First-principles data

Zn on Al's site near the interface of amorphous Al2O3 on amorphous InGaZn4O7, 5.2 Å into the amorphous Al2O3 from interface 1, at a site bonded to 4 O / TASK (remark: one site in one model; one charge is only metastable; the glass itself may hold the carrier; involves a charge at which the stack's own anions bond to each other; the same calculation in HSE06 missed its lab check) / (+1/0) charge transition level above the VBM of amorphous InGaZn4O7 -0.18 eV / (+1/-1) charge transition level above the VBM of amorphous InGaZn4O7 -0.13 eV
C_O with added H near the a-HfO2/a-InGaZn4O7 interface, distance from interface 1 into the amorphous HfO2: 0.2 Å / HSE06 hybrid DFT (remark: one site in one model; a metastable level; the glass itself may hold the carrier; the passivant doesn't stay bonded at the defect; includes a wider rearrangement of the stack; this method missed its lab check) / (+4/+3) charge transition level above the VBM of amorphous InGaZn4O7 2.34 eV / (+2/+1) charge transition level above the VBM of amorphous InGaZn4O7 2.39 eV